First-principles data

With r2SCAN on HSE06 geometries, we obtain for iridium in an interstitial position (Ir_i) in 4H-silicon carbide in P63mc (4H polytype, charge +2, spin 1/2, about Cs symmetry, nucleus: Ir with 6 C at 2.17 to 2.36 Å and 5 Si at 2.18 to 2.63 Å, part of the defect and with the most spin) (remark: this charge is never the stable one; sensitive to the k-mesh) an atomic spin population (Voronoi partitioning) of 0.437 electrons.
With DD-PBE0 on HSE06 geometries, we obtain for the complex formed by substitutional gold and vanadium in an interstitial position in silicon-I (charge 0, spin 1, about C3v symmetry, nucleus: Si with 3 Si at 2.34 to 2.41 Å, 1 Au at 2.44 Å and 1 V at 2.74 Å, 2.74 Å from the atom with the most spin, mean of 3 alike) an atomic spin population (Voronoi partitioning) of -0.026 electrons.
Calculations on Y on Hf's site next to interstitial Li in monoclinic HfO2 in P21/c (charge -1, spin 1/2, about C1 symmetry, nucleus: Hf with 7 O at 2.08 to 2.26 Å, 3.21 Å from the atom with the most spin) with r2SCAN on HSE06 geometries (remark: this charge is never the stable one) yield an atomic spin population (Voronoi partitioning) of 0.148 electrons.
Calculations on Al on Hf's site next to W on Hf's site in HfZrO4 in Pc (polar orthorhombic phase, Hf and Zr in alternate (001) planes, charge -1, spin 1, about C1 symmetry, nucleus: Zr with 7 O at 2.09 to 2.29 Å, 3.38 Å from the atom with the most spin) with PBEsol on HSE06 geometries yield an atomic spin population (Voronoi partitioning) of 0.013 electrons.
Calculations on the complex formed by a substitutional hafnium impurity at the lanthanum site and a substitutional zirconium impurity at the lanthanum site (Hf_La–Zr_La) in hexagonal lanthanum oxide (charge +1, spin 1/2, about Cs symmetry, nucleus: La with 7 O at 2.39 to 2.65 Å, 4.0 Å from the atom with the most spin, mean of 2 alike) with HSE (remark: this charge is never the stable one) yield an atomic spin population (Voronoi partitioning) of 0.005 electrons, a d-orbital spin population in the atom's PAW sphere of 0.003 electrons and a f-orbital spin population in the atom's PAW sphere of 0.001 electrons.
Calculations on a substitutional vanadium impurity at the silicon site in beta-silicon nitride (charge -2, spin 3/2, about Cs symmetry, nucleus: Si with 4 N at 1.64 to 1.77 Å, 2.98 Å from the atom with the most spin) with r2SCAN on HSE06 geometries yield an atomic spin population (Voronoi partitioning) of 0.007 electrons.
With r2SCAN on HSE06 geometries, we obtain for Cr on C's site in C in Fd-3m (charge 0, spin 1, about Td symmetry, nucleus: C with 3 C at 1.50 to 1.51 Å and 1 Cr at 1.78 Å, 1.78 Å from the atom with the most spin, mean of 4 alike) an atomic spin population (Voronoi partitioning) of -0.018 electrons.
With HSE, we obtain for the complex formed by a substitutional fluorine impurity at the oxygen site and a germanium vacancy (F_O–V_Ge) in α-quartz germanium dioxide (charge 0, spin 1/2, about C1 symmetry, nucleus: F with 1 Ge at 1.71 Å, part of the defect, 2.91 Å from the atom with the most spin) an atomic spin population (Voronoi partitioning) of 0.000 electrons.
Calculations on the complex formed by a substitutional germanium impurity at the aluminum site and a substitutional silicon impurity at the aluminum site (Ge_Al–Si_Al) in corundum (alumina) (charge +1, spin 1/2, about C1 symmetry, nucleus: Si with 6 O at 1.73 to 1.88 Å, part of the defect, 3.69 Å from the atom with the most spin) with HSE (remark: this charge is never the stable one) yield an atomic spin population (Voronoi partitioning) of 0.004 electrons, a PAW-sphere s spin population of the atom of 0.002 electrons, a local p-channel spin population (PAW-sphere projection) of 0.001 electrons and a d-orbital spin population in the atom's PAW sphere of 0.001 electrons.
Calculations on Ru on Sn's site in rutile SnO2 in P42/mnm (charge 0, spin 1, about D2h symmetry, nucleus: Ru with 6 O at 1.98 to 2.01 Å, part of the defect and with the most spin) with HSE yield an atomic spin population (Voronoi partitioning) of 1.564 electrons, a PAW-sphere s spin population of the atom of 0.006 electrons, a local p-channel spin population (PAW-sphere projection) of 0.005 electrons, a d-orbital spin population in the atom's PAW sphere of 1.526 electrons and a f-orbital spin population in the atom's PAW sphere of 0.001 electrons.
With PBEsol on HSE06 geometries, we obtain for a substitutional osmium impurity at the titanium site (Os_Ti) in rutile titanium dioxide (charge -1, spin 1/2, about C2h symmetry, nucleus: Ti with 6 O at 1.93 to 2.03 Å, 3.58 Å from the atom with the most spin, mean of 4 alike) an atomic spin population (Voronoi partitioning) of 0.015 electrons.
Calculations on a substitutional nickel impurity at the hafnium site (Ni_Hf) in hafnon (hafnium silicate) (charge -2, spin 1, about C2v symmetry, nucleus: Si with 4 O at 1.61 to 1.63 Å, 2.71 Å from the atom with the most spin) with DD-PBE0 on HSE06 geometries yield an atomic spin population (Voronoi partitioning) of 0.001 electrons.
Calculations on the complex formed by a substitutional manganese impurity at the gallium site and a substitutional phosphorus impurity at the nitrogen site (Mn_Ga–P_N) in α-gallium nitride (charge +2, spin 1, about C3v symmetry, nucleus: Mn with 3 N at 1.80 Å and 1 P at 2.16 Å, part of the defect and with the most spin) with PBEsol on HSE06 geometries yield an atomic spin population (Voronoi partitioning) of 1.782 electrons.
With PBEsol on HSE06 geometries, we obtain for a substitutional rhenium impurity at the zinc site (Re_Zn) in B4 zinc oxide (charge +2, spin 3/2, about Cs symmetry, nucleus: Re with 5 O at 1.92 to 2.09 Å, part of the defect and with the most spin) (remark: another electronic state than HSE06's) an atomic spin population (Voronoi partitioning) of 1.912 electrons.
With DD-PBE0 on HSE06 geometries, we obtain for C on O's site next to interstitial K in α-quartz SiO2 in P3221 (charge +1, spin 1, about C1 symmetry, nucleus: Si with 3 O at 1.61 to 1.63 Å and 1 C at 1.82 Å, 1.82 Å from the atom with the most spin) an atomic spin population (Voronoi partitioning) of 0.034 electrons.
With r2SCAN on HSE06 geometries, we obtain for the complex formed by a phosphorus vacancy and hydrogen in an interstitial position (V_P–H_i) in zincblende gallium phosphide in F-43m (charge +1, spin 1/2, about Cs symmetry, nucleus: Ga with 3 P at 2.34 to 2.37 Å, with the most spin) (remark: this charge is never the stable one) an atomic spin population (Voronoi partitioning) of 0.324 electrons.
With PBEsol on HSE06 geometries, we obtain for the complex formed by a phosphorus antisite on the indium site and a phosphorus antisite on the indium site (P_In–P_In) in zincblende indium phosphide in F-43m (charge -1, spin 1/2, about C1 symmetry, nucleus: In with 4 P at 2.55 to 2.57 Å, 3.74 Å from the atom with the most spin) (remark: this charge is never the stable one) an atomic spin population (Voronoi partitioning) of 0.026 electrons.
Calculations on the complex formed by a substitutional carbon impurity at the oxygen site and a substitutional iron impurity at the gallium site (C_O–Fe_Ga) in β-gallium oxide (charge +1, spin 2, on the Ga site with 6 O at a mean 2.00 Å and the O site with 3 Ga at a mean 1.87 Å, about Cs symmetry, nucleus: Fe with 5 O at 1.93 to 2.10 Å and 1 C at 2.09 Å, part of the defect and with the most spin) with HSE (remark: may be spin-contaminated) yield an atomic spin population (Voronoi partitioning) of 4.020 electrons, a PAW-sphere s spin population of the atom of 0.004 electrons, a local p-channel spin population (PAW-sphere projection) of 0.003 electrons and a d-orbital spin population in the atom's PAW sphere of 3.969 electrons.
With PBEsol on HSE06 geometries, we obtain for the complex formed by a substitutional silicon impurity at the arsenic site and a substitutional zinc impurity at the gallium site (Si_As–Zn_Ga) in zincblende gallium arsenide in F-43m (charge -1, spin 1/2, about C3v symmetry, nucleus: Ga with 4 As at 2.45 to 2.46 Å, 6.14 Å from the atom with the most spin, mean of 3 alike) an atomic spin population (Voronoi partitioning) of 0.007 electrons.
With r2SCAN on HSE06 geometries, we obtain for a substitutional cadmium impurity at the silicon site (Cd_Si) in zincblende GeSi (an ordered alloy, charge -1, spin 1/2, about Cs symmetry, nucleus: Ge with 4 Si at 2.40 to 2.41 Å, 3.79 Å from the atom with the most spin, mean of 2 alike) (remark: sensitive to the k-mesh) an atomic spin population (Voronoi partitioning) of 0.032 electrons.
With DD-PBE0 on HSE06 geometries, we obtain for the complex formed by a substitutional carbon impurity at the oxygen site and a substitutional yttrium impurity at the zirconium site (C_O–Y_Zr) in baddeleyite (zirconia) (charge 0, spin 1/2, on the O site with 3 Zr at a mean 2.09 Å, about C1 symmetry, nucleus: Y with 6 O at 2.17 to 2.36 Å and 1 C at 2.87 Å, part of the defect, 2.87 Å from the atom with the most spin) an atomic spin population (Voronoi partitioning) of 0.002 electrons.
With DD-PBE0 on HSE06 geometries, we obtain for Cr on B's site in BN in F-43m (charge -2, spin 5/2, about Td symmetry, nucleus: Cr with 4 N at 1.88 Å, part of the defect and with the most spin) an atomic spin population (Voronoi partitioning) of 3.648 electrons.
With r2SCAN on HSE06 geometries, we obtain for the complex formed by a substitutional aluminum impurity at the silicon site and a substitutional aluminum impurity at the silicon site (Al_Si–Al_Si) in ZrSiO4 (zirconium silicate) in I41/amd (charge -1, spin 1/2, about Cs symmetry, nucleus: Si with 4 O at 1.62 to 1.63 Å, 3.55 Å from the atom with the most spin, mean of 2 alike) (remark: this charge is never the stable one) an atomic spin population (Voronoi partitioning) of -0.001 electrons.